* ordered K<sub>1.75</sub>Na<sub>0.25</sub>O (Imm2): PBE0 calculated electronic band gap 2.59 eV
* α2-Ti<sub>3</sub>Al (10-10) surface, 19.7 Å slab: HSE06 hybrid DFT calculated electronic band gap 0.00 eV; vs measured: bulk Ti3Al (P63/mmc): band gap 0 eV (metallic, no gap)
* Ag3MnF7, (010) film, about 11 Å thick (on the ordered crystal's own axes): PBEsol+DMFT calculated electronic band gap 1.96 eV
* Hf<sub>5</sub>CN<sub>4</sub> (110) surface (I4/mmm), 9.0 Å slab: HSE06 hybrid DFT calculated electronic band gap 0.00 eV
* KLiCu<sub>2</sub>Cl<sub>4</sub> (001) surface (I222), 12.0 Å slab: HISS calculated electronic band gap 4.60 eV
* CaAg<sub>2</sub>Ge<sub>2</sub> (100) surface (I4/mmm), 6.4 Å slab: r2SCAN meta-GGA calculated electronic band gap 0.00 eV
* SrCa<sub>3</sub>Cd<sub>4</sub>P<sub>6</sub> (Cm): PBEsol+D3(BJ) calculated electronic band gap 0.51 eV
* Cr<sub>3</sub>W<sub>3</sub>Os<sub>2</sub>S<sub>8</sub> (P1): HSE06 hybrid DFT (remark: doubtful) calculated electronic band gap 0.70 eV
* Ca3CuN2O (P4/mmm): HISS calculated electronic band gap 0.00 eV
* MoIr<sub>2</sub>Co (100) surface (I4/mmm), 5.7 Å slab: vdW-DF-cx calculated electronic band gap 0.00 eV
* NaBGeO4 (I-4), (100) surface, 12.1 Å film: HSE06 hybrid DFT calculated electronic band gap 3.99 eV
* WIr<sub>2</sub>Al<sub>8</sub> (001) surface (Immm), 5.5 Å slab: HSEsol+SOC calculated electronic band gap 0.00 eV
* CaMgIn (100) surface (P4/nmm), 4.4 Å slab: HISS calculated electronic band gap 0.00 eV
* γ′-GaSe (R-3m): HSE12s calculated electronic band gap 1.81 eV; vs measured: GaSe (phase not stated): band gap 2.05 eV (298 K)
* CaSb (11-20) surface (R3m), 9.7 Å slab: HISS calculated electronic band gap 0.55 eV
* MoCo<sub>3</sub>Al<sub>2</sub> (101) surface (P4/mmm), 13.1 Å slab: HSE06 hybrid DFT calculated electronic band gap 0.00 eV